Calculated properties

Compound & Space group & Theory & Electron band mass [m_0] \\
\hline
BiMnS2Cl & Pnma & r²SCAN & 0.59 \\
Zn2NiV3O8 & C2 & r2SCAN+U & 19.00 \\